First-principles data

Compound & Symmetry & System & Method & Remark & Result \\
\hline
Si2N2O & Cmc21 & +1.2% (001) biaxial strain & DFT (PBE) & - & energy relative to the unstrained cell 3.354 meV/atom; mean in-plane stress, positive in tension 4.060 GPa \\
Cu3In2AlO6 & C2/m & +4.5% (010) biaxial strain & DFT (r2SCAN) & doubtful: it includes the strain energy of another functional's geometry & energy relative to the unstrained cell 49.67 meV/atom \\
MoSSe & P63mc & +1.6% (0001) biaxial strain & rev-vdW-DF2 & - & energy relative to the unstrained cell 7.140 meV/atom; mean in-plane stress, positive in tension 3.589 GPa \\
HfTi3O8 & C222 & +2.25% uniaxial strain along [100] & GFN1-xTB (tight binding) & - & energy relative to the unstrained cell 2.690 meV/atom; uniaxial stress, positive in tension 3.582 GPa \\
güggenite (MgCu2O3) & - & -1.5% (001) biaxial strain & CHGNet 0.3.0 (machine-learned potential) & - & energy relative to the unstrained cell 2.469 meV/atom; mean in-plane stress, positive in tension -2.531 GPa \\
SiO2 & P6222 & +1.5% biaxial strain in (0001), no Poisson relaxation & DFT (PBEsol) & - & energy relative to the unstrained cell 5.275 meV/atom; mean in-plane stress, positive in tension 4.109 GPa \\
AsI3 & R-3 & -1.6% uniaxial strain along [1-100] & r2SCAN+D3(BJ) & - & energy relative to the unstrained cell 0.798 meV/atom; uniaxial stress, positive in tension -0.407 GPa \\
Pt8In2Te & P4/mmm & -4.5% biaxial strain in the (001) plane & MACE-MPA-0 (machine-learned potential) & - & energy relative to the unstrained cell 41.99 meV/atom; mean in-plane stress, positive in tension -9.706 GPa \\